Calculated properties

hexagonal diamond Si [P6₃/mmc] was studied in PET-OMat-S (machine-learned potential), where its energy difference ΔE with respect to the I-43m phase equals -77.79 meV per atom.